Simulation summary

underdense amorphous InGaZnO4 of density 5.53 g/cm³, O atom (bonded to 1 Ga and 3 Zn; to 1 In, 1 Ga and 2 Zn without the defect; 2.19 Å from the defect) at an O vacancy holding one H (charge -1; as H on metal; the missing O was bonded to 1 In, 2 Ga and 1 Zn; nearest metals Ga at 1.8 Å, In at 2.5 Å, Ga at 2.5 Å, Zn at 2.7 Å and Zn at 2.9 Å) / HSE06 on r²SCAN geometries (remark: such values missed their lab check; a learned potential made the glass; it may ionize in a larger cell; metals trap two of the electrons, and in HSE06 such forms are almost never as stable as charge +1; includes a lasting rearrangement of the glass) / ¹⁷O NMR quadrupolar coupling parameter C_Q: 3.52 MHz